| formula | symmetry | case | theory | remark | result | measured |
|---|---|---|---|---|---|---|
| AuPdNiGa | Pmmm | - | MACE-MPA-0 (machine-learned potential) | - | bulk modulus B 145 GPa | - |
| Sc5HfAg4 | P4/mmm | - | PBEsol | - | lowest ω_opt(Γ) (< 0 if imaginary) 46.65 cm-1 | - |
| CO2-III | Cmce | +2.4% uniaxial strain along [100], other dimensions held | rev-vdW-DF2 | - | hole effective mass (harmonic mean over directions) 3.029 mₑ; strain-induced change in total energy -0.001 meV atom⁻¹; uniaxial stress (tension positive) 0.349 GPa | - |
| RuCo6Ni2 | Immm | - | MACE-MPA-0 (machine-learned potential) | - | shear modulus (VRH average) 116.2 GPa; Young's modulus E in the Hill approximation 294.8 GPa; VRH Poisson's ratio 0.269; polycrystalline longitudinal sound velocity 6.302 km s⁻¹; polycrystalline transverse sound velocity 3.544 km s⁻¹; elastic Debye temperature θ_D 521.5 K | - |
| Ag2ScGaS4 | I-42m | - | r2SCAN | - | volume per atom 22.8 Å³/atom | - |
| AuIn2 | Fm-3m | [001], [110] shear strain component = +1.8% | HSE06 | - | strain-induced change in total energy 0.335 meV atom⁻¹; shearing stress 0.249 GPa | - |
| ZrPdSi | P-62m | - | PET-OMat-S (machine-learned potential) | - | elastic tensor component C44 96.97 GPa; VRH Poisson's ratio 0.298; polycrystalline longitudinal sound velocity 5.705 km s⁻¹; polycrystalline transverse sound velocity 3.059 km s⁻¹; elastic Debye temperature θ_D 398.1 K | - |
| Fe4Rh5Zn | P4/mmm | - | MACE-MPA-0 (machine-learned potential) | - | bulk modulus B 191 GPa | - |
| Sr4BaO5 | I4/m | - | HSE06+BSE | - | BSE refractive index at 589 nm 1.982 | - |
| CrB2 | R-3m | -1.2% biaxial strain in the (10-10) plane | HSE06 | - | computed band gap E_g 0.00 eV | unstrained CrB2 (P6/mmm): band gap = 0 eV (a metal, no gap) |
| Ti2WMoCo8 | P3m1 | pressure: 1.5 GPa | PBEsol | - | net spin moment 0.39 μB per atom | - |
| La2Ir3CuGa4 | P-4m2 | - | r2SCAN+D3(BJ)+SOC | - | density of states N(E) averaged over approximately E_F ± 0.2 eV 0.674 states/eV per atom | - |
| C7H4Br2O | P21/m | - | r2SCAN+D3(BJ) | - | m_e* 6.85 mₑ | - |
| NbW3S3Se5 | P3m1 | pressure: 1 GPa | HSE06+D3(BJ) | - | density of states N(E) averaged over approximately E_F ± 0.4 eV 0.165 states/eV per atom | - |
| Li2MgHgN2 | R3m | - | PET-OMat-S (machine-learned potential) | - | bulk modulus B 84 GPa | - |
| VS3 | Cmcm | pressure: 1 GPa | LDA | - | density of states N(E) averaged over approximately E_F ± 0.2 eV 0.350 states/eV per atom | - |
| Y4Ag3Zn | P4/mmm | +2% biaxial strain parallel to (001) | r2SCAN | - | density of states N(E) averaged over approximately E_F ± 0.2 eV 0.621 states/eV per atom; strain-induced change in total energy 5.487 meV atom⁻¹; avg. in-plane stress (+ = tension) 1.950 GPa | - |
| Fe2Ni9Ge | P4/mmm | - | PBEsol | - | elastic tensor component C13 175.9 GPa; elastic tensor component C33 301.9 GPa; elastic tensor component C44 131.3 GPa; maximum local spin moment 2.886 μB; VRH Poisson's ratio 0.302; polycrystalline longitudinal sound velocity 6.204 km s⁻¹ | - |
| Mn3Al5 | P4/mmm | - | PBEsol+DMFT | - | max. long-lived d moment (PM state) 1.428 μB; maximum short-time (τ = 0) d-shell moment 2.293 μB; mass enhancement m*/m 2.551 | - |
| Ru2CoAl | P4/mmm | - | r2SCAN | - | polycrystalline longitudinal sound velocity 6.510 km s⁻¹; polycrystalline transverse sound velocity 3.624 km s⁻¹; elastic Debye temperature θ_D 511.6 K | - |
| InSbSe2 | R-3m | - | PET-OMat-S (machine-learned potential) | - | lowest ω_opt(Γ) (< 0 if imaginary) 37.65 cm-1 | - |
| CoZrNi2Si4 | Pmm2 | - | PBEsol | - | E_form -0.53 eV/atom | - |
| Ni5Al3 | P3m1 | - | HISS | doubtful: the cell isn't fully relaxed | net spin moment 0.27 μB per atom | - |
| Pt3S4 | C2/m | - | SCAN+rVV10 | - | density of states N(E) averaged over approximately E_F ± 0.2 eV 0.361 states/eV per atom | - |
| Ca2NiO3F | P4/nmm | - | PET-OMat-S (machine-learned potential) | without LO-TO splitting | highest Γ-point phonon frequency 635 cm-1 | - |
| NbCoCu4 | F-43m | -3% biaxial strain in the (001) plane | HSEsol | - | strain-induced change in total energy 25.40 meV atom⁻¹; avg. in-plane stress (+ = tension) -11.96 GPa | - |
| Sn3C2Si3 | P3m1 | - | MACE-MPA-0 (machine-learned potential) | - | volume per atom 18.5 Å³/atom | - |
| Cs2PdTeO6 | P-3m1 | - | B3LYP | - | volume per atom 20.5 Å³/atom | - |
| HfTi3O8 | C222 | - | r2SCAN | - | volume per atom 12.1 Å³/atom | - |
| Pt6AgAu | P4/mmm | -3% biaxial strain parallel to (001) | r2SCAN | - | volume per atom 15.4 Å³/atom | - |
| Sc2Rh4CdAl | P4/mmm | - | PBEsol | - | volume per atom 15.2 Å³/atom | - |
| Mn3Fe3PtCo | P4mm | (001)-plane biaxial strain: +1.5%, cell clamped out of plane | PBEsol | doubtful | net spin moment 0.83 μB per atom | - |